compound  symmetry  theory  result
orthorhombic SrAg5Al7  Imm2  r²SCAN  Fermi-level DOS projected onto Sr 4d orbitals (per eV per Sr atom) 0.43; Fermi-level DOS projected onto Ag 4d orbitals (per eV per Ag atom) 0.047; Fermi-level DOS projected onto Al 3p orbitals (per eV per Al atom) 0.23
triclinic BaY2Si2O7F2  P-1  r²SCAN  average volume of barium atoms by Bader partitioning 23.3 Å^3; average volume of yttrium atoms by Bader partitioning 12.2 Å^3; average volume of silicon atoms by Bader partitioning 2.8 Å^3; average volume of oxygen atoms by Bader partitioning 14.9 Å^3; average volume of fluorine atoms by Bader partitioning 14.6 Å^3
tetragonal KI2  I4/mmm  r2SCAN+SOC  bandgap (r2SCAN, SOC included) 1.46 eV
triclinic C14H15NO2S  P-1  r2SCAN+rVV10  average volume of carbon atoms by Bader partitioning 10.8 Å^3; average volume of hydrogen atoms by Bader partitioning 6.3 Å^3; average volume of oxygen atoms by Bader partitioning 17.8 Å^3; average volume of nitrogen atoms by Bader partitioning 13.4 Å^3; average volume of sulfur atoms by Bader partitioning 5.6 Å^3
monoclinic C8H22Br2Si3  C2/c  r2SCAN+rVV10  K/μ 1.94; longitudinal elastic wave velocity (v_l) 3.03 km s⁻¹; transverse speed of sound 1.67 km s⁻¹; Debye sound velocity v_D 1.86 km s⁻¹; Debye temperature θ_D 252 K; glass limit of κ_lat 0.73 W/(m K)
Sr3PdZn  P21/m  r²SCAN  plasma energy 3.12 eV; rms electron group velocity at E_F 3.96 ×10⁵ m/s; bulk resistivity × electron mean free path 22.1 ×10⁻¹⁶ Ω m²; minimum plasma energy ħω_p 2.75 eV; maximum plasma frequency 3.48 eV; product of resistivity and electron mean free path along the most favourable axis 20.1 ×10⁻¹⁶ Ω m²
GaTi5S8  C2/m  r²SCAN  average Ga Bader charge 0.68 e; average Ti Bader charge 1.70 e; average S Bader charge -1.15 e
hexagonal PaHTe  P-6m2  r²SCAN  ΔE_f -0.8 eV atom⁻¹